DFT results

Within r²SCAN+rVV10, La2SiN2S2 (C2221) is found to have an enthalpy of formation of -1.88 eV per atom.
Within r2SCAN meta-GGA, Y4V5Ni3 (R-3m) is found to have a magnetic moment per atom of 0.12 μB per atom.